HSE06+D3 run on W2MoSe4Te2 [P3m1], -0.75% biaxial strain in the (0001) plane finished: strain perpendicular to the (0001) plane = 0.256 %
PET-OMat-S (machine-learned potential) run on Co2BiAsS2 [P2_1] finished: GH = 70.34 GPa, Hill Young's modulus EH = 176.4 GPa, polycrystalline Poisson's ratio ν (Hill average) = 0.254, polycrystalline longitudinal sound velocity = 5.178 km/s, transverse elastic wave velocity in the polycrystal = 2.974 km/s, elastic-constant Debye temperature TD = 388.6 K
PBEsol+DMFT run on CoNiAl2 [I4/mmm] finished: largest persistent d-electron local moment in the paramagnet = 0.291 μB, max. d-shell μ_inst = 1.335 μB, quasiparticle mass enhancement = 1.427
r2SCAN meta-GGA run on SrNbPSe2 [P4/mmm] finished: ΔHf = -1.0 eV atom⁻¹
HSE06 hybrid DFT run on La5Ag4Sn [P4/mmm], +2.25% [110]/[001] shear strain finished: density of states within about 0.2 eV of the Fermi energy = 0.752 states/eV per atom
r2SCAN meta-GGA run on K4Co7O16 [P2_1] finished: elastic-constant Debye temperature TD = 400.6 K
PET-OMat-S (machine-learned potential) run on Ti4RuAl5 [P4/mmm] finished: volume = 16 Å³ per atom
TASK run on high-pressure clinoenstatite (magnesium metasilicate), +5.4% [001]/[010] shear strain finished: me* = 0.46 m0
PET-OMat-S (machine-learned potential) run on Ta5VCo10 [Immm], under biaxial strain of +1.5% in the (001) plane finished: E(ε) − E(0) = 5.507 meV/atom, average in-plane stress (tensile positive) = 4.428 GPa
DFT-LDA run on 2H-aluminum phosphide, under biaxial strain of -2.25% in the (0001) plane finished: frequency of the lowest Γ-point optical mode (negative values denote imaginary frequencies) = 95.52 cm⁻¹, direction-averaged optical dielectric constant = 8.447, static refractive index n(0) averaged over directions = 2.906, birefringence Δn (ne − no) = 0.092 [experiment: unstrained AlP (F-43m): electronic permittivity = 7.54; unstrained AlP (zincblende, F-43m): refractive index = 3 (at 500 nm)]
HSE06 hybrid DFT run on BeHgPbSe4 [I-4] finished: calculated direct gap Eg,dir = 0.865 eV, harmonic average of the effective mass of holes over crystal directions = 0.221 m0
DFT (PBEsol) run on Ta2Ni12Si7 [P-3] finished: volume = 12 Å³ per atom
PBEsol+DMFT run on MoTi2Se3Te3 [P3m1] finished: largest persistent d-electron local moment in the paramagnet = 0.129 μB, max. d-shell μ_inst = 1.848 μB, quasiparticle mass enhancement = 1.149
r2SCAN meta-GGA run on magnesium acetylide [P4_2/mnm], (100) in-plane biaxial strain of +3%, no out-of-plane cell relaxation finished: me* = 0.45 m0
OFR2 run on BaHgCu2P2 [P-3m1] finished: volume = 19 Å³ per atom
PET-MAD-S 1.6 (machine-learned potential) run on In5GaP3Sb3 [P3m1] finished: volume = 29 Å³ per atom
DFT-LDA run on Fe4PtPd2Ni3 [P4mm] finished: magnetization M = 1.3 μ_B/atom
B3LYP run on ScGe3O6H3 [R3m] finished: calculated bandgap energy = 3.5 eV
r2SCAN meta-GGA run on Hf2Ti2BiSb [I4mm] finished: density of states within about 0.2 eV of the Fermi energy = 0.588 states/eV per atom
DFT (PBEsol) run on Mg2Ni3Si [R-3m], -1% strain applied along the [0001] axis finished: volume = 13 Å³ per atom
PET-OMat-S (machine-learned potential) run on Co2PtSiGe [Amm2], at p = 2 GPa finished: volume = 14 Å³ per atom
MACE-MPA-0 (machine-learned potential) run on VTaS4 [P21212] finished: relative energy E_rel (reference: P2/c ordering) = -5.942 meV/atom
HSE06+D3 run on PF3 [Ama2] finished: onset of the high-absorption region (α ≥ 10/μm) = 7.559 eV, reflectivity at 589 nm = 2.469 %, optical constant n at 589 nm = 1.373, optical constant k at λ = 589 nm = 0.000, optical constant n at 193 nm = 1.550, optical constant k at λ = 193 nm = 0.000
DFT (PBEsol) run on Cu2ZnGeS2Te2 [C2] (remark: without LO-TO splitting) finished: top zone-centre optical mode = 328 cm⁻¹